Computed values

Task: estimate the rSCAN result for CaIn2Si2 (space group P4mm) (under biaxial strain of +1% in the (001) plane) (remark: doubtful).
Answer: DOS near EF (about ±0.2 eV) 0.165 states/eV per atom

Task: estimate the r2SCAN meta-GGA result for Al2NP (space group P3m1) (at 20 GPa).
Answer: mean atomic volume 13.2 Å³/atom

Task: estimate the DFT (PBEsol) result for KCNTe (space group Pbcm).
Answer: enthalpy of formation -0.14 eV/atom

Task: estimate the AM05 result for Ba (space group I4/mmm) (remark: doubtful: it includes the strain energy of another functional's geometry).
Answer: E − E_bcc -4.39 meV/atom

Task: estimate the SevenNet-l3i5 (machine-learned potential) result for HfTaCSi (space group R3m).
Answer: bulk modulus B 172 GPa

Q: What does TPSS give for ZnPtSe2 (space group P-3m1)?
A: The DOS near EF (about ±0.2 eV) is 0.518 states/eV per atom and the average Fermi velocity is 5.062 10⁵ m/s.

Task: estimate the DFT-LDA result for Ga4Se3S (space group P3m1) (under biaxial strain of +1% in the (0001) plane).
Answer: calculated Eg^dir 0.486 eV

In experiments on LiCl (Fm-3m), the band gap is 9.5 eV (approximate, exciton absorption not clearly separated, optical absorption).
Q: What does PBE0@PBE give for LiCl (space group P63mc)?
A: The calculated Eg^dir is 7.959 eV.